Computed values

Si(111) bearing one H on each top Si atom, 7.8 per nm² of these then exchanged for Br, one impact of a neutral 25 eV Ar atom, incident along the normal, aimed at a point 0.1 Å from the highest Si atom, on a line that passes 0.10 Å from Br 2.2 Å above the top and 0.10 Å from Si at the top, slab at 0 K | r2SCAN molecular dynamics (remark: one trajectory, not a mean) | greatest depth of the Ar (below the host's highest atom, negative above it): -3.60 Å | closest approach of the projectile to any Br atom: 1.56 Å | greatest recoil energy of any of the slab's Si atoms: 10.26 eV | greatest recoil energy of any of the slab's Br atoms: 14.38 eV